With r2SCAN, we obtain for K$_{2}$HSBr [P2$_{1}$/m, #11] (remark: doubtful) a direction-averaged hole mass m$_{h}$ (harmonic mean) of 1.985 m₀.

Calculations on LiAgSe [Cmme, #67] with PBEsol yield a direction-averaged hole mass m$_{h}$ (harmonic mean) of 0.450 m₀, a G$_{Hill}$ of 6.48 GPa, a VRH-averaged elastic modulus E of 18.30 GPa, a Poisson's ratio ν$_{H}$ in the Hill approximation of 0.412 and a longitudinal acoustic velocity (polycrystalline average) of 2.915 km s⁻¹.

Calculations on Cs$_{2}$PbBr$_{4}$ [C2/m, #12] with PBEsol (remark: doubtful) yield a direction-averaged hole mass m$_{h}$ (harmonic mean) of 1.824 m₀.

Calculations on MgZn2Se3 [P63mc] with OFR2 yield a direction-averaged hole mass m$_{h}$ (harmonic mean) of 0.364 m₀.

With WC, we obtain for AgIn$_{2}$AlF$_{6}$ [Fm$\bar{3}$m, #225] a direction-averaged hole mass m$_{h}$ (harmonic mean) of 2.218 m₀.

Calculations on Cd6S3Se2Te [P31m] with PBEsol yield a direction-averaged hole mass m$_{h}$ (harmonic mean) of 0.202 m₀, a G$_{Hill}$ of 15.56 GPa, a VRH-averaged elastic modulus E of 42.54 GPa, an elastic tensor component C$_{11}$ of 75.14 GPa and an elastic tensor component C$_{12}$ of 44.71 GPa.

Calculations on Ag$_{2}$In$_{2}$S$_{3}$Se [C2, #5] with r2SCAN+SOC yield a direction-averaged hole mass m$_{h}$ (harmonic mean) of 0.308 m₀.

With HSE06, we obtain for Ba$_{2}$InPO$_{6}$ [Fm$\bar{3}$m, #225] (remark: doubtful) a direction-averaged hole mass m$_{h}$ (harmonic mean) of 1.301 m₀.

With r2SCAN+D3(BJ)-ATM+SOC, we obtain for KCdYF6 [P312] (remark: doubtful) a direction-averaged hole mass m$_{h}$ (harmonic mean) of 7.319 m₀.

Calculations on Tl5Cl2Br3 [C2/m] with r2SCAN (remark: doubtful) yield a direction-averaged hole mass m$_{h}$ (harmonic mean) of 0.452 m₀.

Calculations on PbCd$_{4}$Se$_{5}$ [Imm2, #44] with GAM yield a direction-averaged hole mass m$_{h}$ (harmonic mean) of 2.239 m₀.

Calculations on In$_{3}$GaAlP$_{5}$ [Cm, #8] with r2SCAN yield a direction-averaged hole mass m$_{h}$ (harmonic mean) of 0.247 m₀.

Calculations on BaSr$_{2}$CaSe$_{2}$S$_{2}$ [P2/m, #10] with optB88-vdW yield a direction-averaged hole mass m$_{h}$ (harmonic mean) of 0.461 m₀ and an alloy formation enthalpy from the P2/m parent compounds BaSr$_{2}$CaSe$_{4}$ and BaSr$_{2}$CaS$_{4}$ of 23.25 meV/atom.

With HSE06, we obtain for Al3BP3N [Pmm2] (remark: doubtful) a direction-averaged hole mass m$_{h}$ (harmonic mean) of 0.521 m₀.

Calculations on Mg$_{2}$Al$_{2}$S$_{2}$Se$_{3}$ [P$\bar{3}$m1, #164] with r2SCAN+D3(BJ)-ATM yield a direction-averaged hole mass m$_{h}$ (harmonic mean) of 0.587 m₀.

With r2SCAN, we obtain for Ga2AlP2N [Cm] a direction-averaged hole mass m$_{h}$ (harmonic mean) of 0.487 m₀, a G$_{Hill}$ of 66.33 GPa, a VRH-averaged elastic modulus E of 165.6 GPa, a Poisson's ratio ν$_{H}$ in the Hill approximation of 0.248 and an empirically predicted hardness H$_{V}$ of 10.02 GPa.